DFT results

## zinc phosphide Zn7P (Fm-3m)
PET-MAD-S 1.6 (machine-learned potential) results
bulk modulus: 80 GPa

## Co5Al4Sn intermetallic (P4/mmm)
MACE-MPA-0 (machine-learned potential) results
bulk modulus: 181 GPa

## Ba2F5 (Ibam)
DFT (PBEsol) results
bulk modulus: 62 GPa

## K2CdFCl3 (Immm)
SevenNet-l3i5 (machine-learned potential) results
bulk modulus: 25 GPa